Calculated properties

[SevenNet-0 (machine-learned potential)] Fe1 Mo1 V2 [No. 225], Mn on the Fe site (Mn_Fe), site fraction 1/8: substitution energy E_sub = -0.3 eV